r2SCAN+rVV10 run on β-Si₃N₄(0001) surface with 6.0 NH₂/nm² and 6.0 NH/nm², reaction N-WF3(NH2)2* + NH3 → N-WF2(NH2)3* + HF (co-reactant's ligand exchange; following N-H* + WF6 → N-WF5* + HF and then N-WF5* + NH3 → N-WF4(NH2)* + HF and then N-WF4(NH2)* + NH3 → N-WF3(NH2)2* + HF; the grafted W is bonded to one N of the surface; one surface proton has also moved), A_cell = 1.50 nm² (remark: other bonds change too) finished: zero-point correction to the activation barrier (from the adsorbed state) = -0.20 eV
r2SCAN+rVV10 run on clean Ge(001)-2×1, reaction GeH3CH3(g) → GeH2CH3* + H* (dissociative adsorption) at neighbouring atoms of two dimers in one row (bare Ge and bare Ge), 2.56 nm² cell finished: zero-point correction to the activation barrier (from the adsorbed state) = -0.07 eV, zero-point correction to the transition-state energy (relative to the separated reactants) = -0.05 eV, zero-point correction to the adsorption energy before reaction = 0.01 eV, zero-point correction to the reaction energy (from the separated reactants to the product) = 0.02 eV
r2SCAN+rVV10 run on otherwise H-covered diamond(111), reaction SiH3* → SiH2* + H* (decomposition of an adsorbed fragment; the group's H moves to a surface C atom that is two bonds from its site) at two neighbouring top atoms (C-SiH3 and bare C), A_cell = 0.88 nm² finished: zero-point correction to the activation barrier = -0.07 eV, zero-point correction to the reaction energy = 0.08 eV
r2SCAN+rVV10 run on low-cristobalite SiO₂(101) with 4.9 single silanol groups per square nanometre, reaction O-TaCl4* + AlEt3 → O-TaEtCl3* + AlEt2Cl (ligand swap with a co-reactant; following O-H* + TaCl5 → O-TaCl4* + HCl; the grafted Ta is bonded to one O and one OH of the surface), in-plane supercell area 1.63 nm² finished: zero-point correction to the activation barrier (from the adsorbed state) = -0.02 eV, zero-point correction to the transition-state energy (relative to the separated reactants) = -0.01 eV, zero-point correction to the adsorption energy before reaction = 0.01 eV, zero-point correction to the reaction energy (from the separated reactants to the separated products) = -0.01 eV
r2SCAN+rVV10 run on Si(111) with a single hydrogen atom chemisorbed on each first-layer silicon atom, etch step (*Si)2SiBr2 → the surface without it + SiBr2(g) (SiBr2 leaving; once the site has reacted with 1 HBr), A_cell = 1.15 nm² (remark: the saddle may be that of another motion) finished: zero-point correction to the activation barrier = -0.09 eV
r2SCAN+rVV10 run on GaF₃ in the amorphous phase, ligand transfer F* + Sn(acac)2 → acac* + SnF(acac), which hands acac to a top Ga atom (originally bonded to 5 F), 1.39 nm² slab cell (remark: one site of one small amorphous model) finished: zero-point correction to the activation barrier (from the adsorbed state) = -0.01 eV, zero-point correction to the transition-state energy (relative to the separated reactants) = -0.01 eV, zero-point correction to the adsorption energy before reaction = 0 eV, zero-point correction to the reaction energy (from the separated reactants to the separated products) = 0.00 eV
r2SCAN+rVV10 run on 4H-SiC(0001) with a monolayer of OH bonded atop the surface Si atoms, one per Si, reaction O-H* + InMe3 → O-InMe2* + CH4 (first ligand exchange), A_cell = 0.98 nm² (remark: on the hexagonally stacked one of this polytype's two terraces) finished: zero-point correction to the activation barrier (from the adsorbed state) = -0.12 eV, zero-point correction to the transition-state energy (relative to the separated reactants) = -0.05 eV, zero-point correction to the adsorption energy before reaction = 0.06 eV, zero-point correction to the reaction energy (from the separated reactants to the separated products) = 0.04 eV
r2SCAN+rVV10 run on amorphous ZrF4, ligand transfer F* + Si(CH3)4 → CH3* + SiF(CH3)3, which hands CH3 to a top Zr atom (originally bonded to 6 F), 1.39 nm² cell (remark: one site of one small amorphous model) finished: zero-point correction to the activation barrier (from the adsorbed state) = -0.02 eV, zero-point correction to the transition-state energy (relative to the separated reactants) = -0.01 eV, zero-point correction to the adsorption energy before reaction = 0 eV, zero-point correction to the reaction energy (from the separated reactants to the separated products) = -0.06 eV
r2SCAN+rVV10 run on uncovered Pt(111) surface, reaction Et* → CH2=CH2* + H* (ligand's decomposition on a metal; following C2H6 → Et* + H), in-plane supercell area 1.07 nm² (remark: its electronic state is in doubt) finished: zero-point correction to the activation barrier = -0.13 eV, zero-point correction to the reaction energy = -0.14 eV
r2SCAN+rVV10 run on amorphous Ta2O5 with 4.7 OH per nm², reaction O-Ta(NtBu)(NEt2)2* + H2O → O-Ta(NtBu)(NEt2)(OH)* + HNEt2 (co-reactant's ligand exchange; following O-H* + Ta(NtBu)(NEt2)3 → O-Ta(NtBu)(NEt2)2* + HNEt2; the grafted Ta is bonded to one O of the surface), 1.27 nm² cell (remark: one patch of a glass that a learned potential made; the starting surface has a lower form) finished: zero-point correction to the activation barrier (from the adsorbed state) = -0.12 eV, zero-point correction to the transition-state energy (relative to the separated reactants) = 0.00 eV, zero-point correction to the adsorption energy before reaction = 0.12 eV, zero-point correction to the reaction energy (from the separated reactants to the separated products) = 0.09 eV
r2SCAN+rVV10 run on hydroxylated α-Al₂O₃(0001) slab carrying 15.3 bridging OH groups per square nanometre, reaction O-H* + Ge2H6 → O-GeH3* + GeH4 (first ligand exchange; GeH3 = germyl), A_cell = 1.37 nm² finished: zero-point correction to the activation barrier (from the adsorbed state) = -0.17 eV, zero-point correction to the transition-state energy (relative to the separated reactants) = -0.15 eV, zero-point correction to the adsorption energy before reaction = 0.02 eV, zero-point correction to the reaction energy (from the separated reactants to the separated products) = -0.07 eV
r2SCAN+rVV10 run on clean (110) InP, reaction Zn(C2H5)2(g) → ZnC2H5* + C2H5* (dissociative adsorption; ZnC2H5 goes to the P atom and C2H5 to the In atom) at two bonded surface atoms (bare In and bare P), A_cell = 1.47 nm² finished: zero-point correction to the activation barrier (from the adsorbed state) = -0.02 eV, zero-point correction to the transition-state energy (relative to the separated reactants) = -0.02 eV, zero-point correction to the adsorption energy before reaction = 0.00 eV, zero-point correction to the reaction energy (from the separated reactants to the product) = 0.02 eV
r2SCAN+rVV10 run on TiN(111) capped by a complete NH layer occupying the next N layer's sites, reaction N-H* + AlMe3 → N-AlMe2* + CH4 (first ligand exchange), in-plane supercell area 0.93 nm² finished: zero-point correction to the activation barrier (from the adsorbed state) = -0.08 eV, zero-point correction to the transition-state energy (relative to the separated reactants) = 0.00 eV, zero-point correction to the adsorption energy before reaction = 0.08 eV, zero-point correction to the reaction energy (from the separated reactants to the separated products) = 0.06 eV
r2SCAN+rVV10 run on fluorinated (-111)-oriented slab of monoclinic HfO₂ with 18.3 × 10¹⁴ fluorine atoms per cm², ligand transfer F* + B(OCH3)3 → OCH3* + BF(OCH3)2, which hands OCH3 to a top Hf atom (originally bonded to 5 F and 3 O), 1.31 nm² slab cell (remark: the starting site has a lower form; the surface is metastable, as it has a lower form) finished: zero-point correction to the activation barrier (from the adsorbed state) = -0.06 eV, zero-point correction to the transition-state energy (relative to the separated reactants) = 0.04 eV, zero-point correction to the adsorption energy before reaction = 0.1 eV
r2SCAN+rVV10 run on Si0.5Ge0.5(100)-(2×1), with one Cl on each dimer atom, etch step (*Ge)(*Si)GeCl2 + HCl(g) → (*Ge)GeCl3 + *SiH (HCl breaking the Ge-Si back bond; once the site has reacted with 1 HCl), at the Ge that starts bonded to Cl at 2.17, Cl at 2.18, Si at 2.41 and Ge at 2.45 Å, whose 2.41 Å bond breaks, 1.22 nm² cell (remark: includes the strain of a crowded layer; one random arrangement of the alloy) finished: zero-point correction to the activation barrier (from the adsorbed state) = -0.08 eV, zero-point correction to the transition-state energy (relative to the separated reactants) = -0.05 eV, zero-point correction to the adsorption energy before reaction = 0.03 eV, zero-point correction to the reaction energy (from the separated reactants to the product) = 0.07 eV
r2SCAN+rVV10 run on hydroxylated hexagonal La2O3(0001), with 10.0 OH per nm², reaction O-ZrCl3* + H2O → O-ZrCl2(OH)* + HCl (co-reactant's ligand exchange; following O-H* + ZrCl4 → O-ZrCl3* + HCl; the grafted Zr is bonded to one O and two OH of the surface), 1.20 nm² cell finished: zero-point correction to the activation barrier (from the adsorbed state) = -0.15 eV, zero-point correction to the transition-state energy (relative to the separated reactants) = -0.05 eV, zero-point correction to the adsorption energy before reaction = 0.10 eV, zero-point correction to the reaction energy (from the separated reactants to the separated products) = -0.08 eV
r2SCAN+rVV10 run on clean monoclinic ZrO₂ (-111) surface, reaction SiH3(NiPr2) → SiH3* + NiPr2* (dissociative adsorption), A_cell = 1.33 nm² finished: zero-point correction to the activation barrier (from the adsorbed state) = -0.01 eV, zero-point correction to the transition-state energy (relative to the separated reactants) = 0.01 eV, zero-point correction to the adsorption energy before reaction = 0.02 eV, zero-point correction to the reaction energy (from the separated reactants to the product) = 0.03 eV
r2SCAN+rVV10 run on H-covered AlN(0001), reaction H2O(g) + H* → OH* + H2(g) (exchange with a surface group; the molecule's H atom bonds to the surface group's H atom, and the rest of the molecule stays on the surface) at a surface Al atom, H on three top atoms in four, 1.00 nm² cell (remark: the saddle covers only a later part of the step; the saddle may be that of another motion) finished: zero-point correction to the activation barrier (from the adsorbed state) = -0.12 eV, zero-point correction to the transition-state energy (relative to the separated reactants) = -0.01 eV
r2SCAN+rVV10 run on otherwise unpassivated GaAs(110) surface, reaction Al(CH3)2* → AlCH3* + CH3* (decomposition of an adsorbed fragment; the group's CH3 moves to a surface Ga atom that is bonded to its site, and its Al atom bonds to a surface As atom that is two bonds from its site) at two bonded surface atoms (Ga-CH3 and As-Al(CH3)2), in-plane supercell area 1.35 nm² (remark: the surface rearranged as it relaxed) finished: zero-point correction to the activation barrier (from the start of the path) = 0.01 eV
r2SCAN+rVV10 run on WO₃(001) (monoclinic phase, bare surface), etch step CH2F2(g) → CH2F (on 1 O) + F (on 1 W) (CH2F2 breaking its C-F bond), 1.08 nm² slab cell finished: zero-point correction to the activation barrier (from the adsorbed state) = -0.02 eV, zero-point correction to the transition-state energy (relative to the separated reactants) = 0.02 eV, zero-point correction to the adsorption energy before reaction = 0.04 eV, zero-point correction to the reaction energy (from the separated reactants to the product) = 0.05 eV
r2SCAN+rVV10 run on bare bixbyite Sc2O3(111), ligand transfer O* + SF4 → O-SF3* + F*, which hands F to a top Sc atom (originally bonded to 5 O), 1.67 nm² cell finished: zero-point correction to the activation barrier (from the adsorbed state) = -0.01 eV, zero-point correction to the transition-state energy (relative to the separated reactants) = 0.00 eV, zero-point correction to the adsorption energy before reaction = 0.01 eV
r2SCAN+rVV10 run on α-AlF₃(01-12), six-coordinated site, ligand transfer F* + BCl3 → Cl* + BFCl2, which hands Cl to a top Al atom (originally bonded to 6 F), 1.92 nm² slab cell finished: zero-point correction to the activation barrier (from the adsorbed state) = -0.01 eV, zero-point correction to the transition-state energy (relative to the separated reactants) = 0.03 eV, zero-point correction to the adsorption energy before reaction = 0.04 eV, zero-point correction to the reaction energy (from the separated reactants to the separated products) = 0.01 eV
r2SCAN+rVV10 run on uncovered Cu(111) surface, reaction Cl* + H* → HCl (ligand's removal by adsorbed hydrogen; following HCl → Cl* + H*), in-plane supercell area 0.88 nm² finished: zero-point correction to the activation barrier = -0.11 eV, zero-point correction to the reaction energy (to the separated products) = -0.01 eV
r2SCAN+rVV10 run on 3/4-ML Cl-covered GaN(0001) (ML = one Cl per top Ga), ligand transfer Cl* + Hacac → acac* + HCl, which hands acac to a top Ga atom (originally bonded to 3 N and 2 Cl), 1.05 nm² slab cell (remark: other bonds change too; the polar slab has an unscreened field) finished: zero-point correction to the activation barrier (from the adsorbed state) = -0.09 eV, zero-point correction to the transition-state energy (relative to the separated reactants) = -0.09 eV, zero-point correction to the reaction energy (from the separated reactants to the separated products) = -0.14 eV
r2SCAN+rVV10 run on uncovered W(110) surface, reaction Ta(NMe2)5 → Ta(NMe2)4* + NMe2* (dissociative adsorption), in-plane supercell area 1.13 nm² (remark: other bonds change too) finished: zero-point correction to the activation barrier (from the start of the path) = -0.01 eV, zero-point correction to the transition-state energy (relative to the separated reactants) = -0.04 eV, zero-point correction to the reaction energy (from the separated reactants to the product) = -0.04 eV
r2SCAN+rVV10 run on bare TiO₂(101) (anatase), reaction AlMe2* → AlMe* + Me* (further dissociation; following AlMe3 → AlMe2* + Me*; the grafted Al is bonded to two O of the surface), in-plane supercell area 1.16 nm² finished: zero-point correction to the activation barrier = -0.01 eV, zero-point correction to the reaction energy = 0.01 eV
r2SCAN+rVV10 run on clean InAs(001) with the β2(2×4) reconstruction, reaction Ga(C2H5)3(g) → Ga(C2H5)2* + C2H5* (dissociative adsorption; Ga(C2H5)2 goes to the As atom and C2H5 to the In atom) at a threefold atom at the trench's edge and the dimer atom that it bears (bare In and bare As), in-plane supercell area 2.96 nm² finished: zero-point correction to the activation barrier (from the adsorbed state) = 0.00 eV, zero-point correction to the transition-state energy (relative to the separated reactants) = 0.01 eV, zero-point correction to the adsorption energy before reaction = 0.01 eV, zero-point correction to the reaction energy (from the separated reactants to the product) = 0.02 eV
r2SCAN+rVV10 run on non-crystalline Si₂N₂O with functional groups at areal densities of 1.7 nm⁻² (NH₂), 3.4 nm⁻² (OH) and 3.4 nm⁻² (NH), etch step (*NH)(*O)Si(OH)2 + H2O(g) → (*O)Si(OH)3 + *NH2 (H2O breaking the Si-N back bond; once the site has reacted with 1 H2O), Si site, reactant r(Si-O) = 1.62, 1.63, 1.66 Å and r(Si-N) = 1.71 Å, rupture of the 1.71 Å bond, A_cell = 1.18 nm² (remark: one patch of a glass that a learned potential made; one site of one small amorphous model; the surface is metastable, as it has a lower form) finished: zero-point correction to the activation barrier (from the adsorbed state) = -0.08 eV, zero-point correction to the transition-state energy (relative to the separated reactants) = 0.01 eV, zero-point correction to the adsorption energy before reaction = 0.09 eV
r2SCAN+rVV10 run on TiO₂ termination of the clean tetragonal SrTiO₃(001) surface, etch step PF3(g) → F (on 1 Ti) + PF2 (on 1 O and 1 Ti) (PF3 breaking its P-F bond), 1.21 nm² slab cell finished: zero-point correction to the activation barrier (from the adsorbed state) = 0.00 eV, zero-point correction to the transition-state energy (relative to the separated reactants) = 0.02 eV, zero-point correction to the adsorption energy before reaction = 0.02 eV, zero-point correction to the reaction energy (from the separated reactants to the product) = 0.05 eV
r2SCAN+rVV10 run on clean (010) facet of α-MoO₃, ligand transfer O* + POCl3 → O-POCl2* + Cl*, which hands Cl to a top Mo atom (originally bonded to 6 O), 1.29 nm² slab cell (remark: the slab may be too thin) finished: zero-point correction to the activation barrier (from the adsorbed state) = -0.02 eV, zero-point correction to the transition-state energy (relative to the separated reactants) = 0.01 eV, zero-point correction to the adsorption energy before reaction = 0.02 eV, zero-point correction to the reaction energy (from the separated reactants to the product) = 0.03 eV
r2SCAN+rVV10 run on bare Ge(001)-2×1 surface, reaction SnH4(g) → SnH3* + H* (dissociative adsorption; SnH3 goes to the Sn atom and H to the Ge atom) at the two atoms of one dimer (bare Ge and bare Sn), in-plane supercell area 2.56 nm² finished: zero-point correction to the activation barrier (from the adsorbed state) = -0.02 eV, zero-point correction to the transition-state energy (relative to the separated reactants) = 0.01 eV, zero-point correction to the adsorption energy before reaction = 0.02 eV
r2SCAN+rVV10 run on clean GaP(110) slab, etch step *Ga + *PH2 + HBr(g) → *Ga-Br + PH3(g) (HBr turning PH2 into PH3; once the site has reacted with 2 HBr), 1.25 nm² slab cell (remark: the saddle covers only a later part of the step) finished: zero-point correction to the activation barrier (from the adsorbed state) = -0.07 eV, zero-point correction to the transition-state energy (relative to the separated reactants) = -0.04 eV